Calculated properties

Formula	Space group	Theory	Cell volume per atom [Å3/atom]
RuO2H	P2_1, monoclinic	r2SCAN	8
LiTi5N6	C2/m, monoclinic	PBEsol	9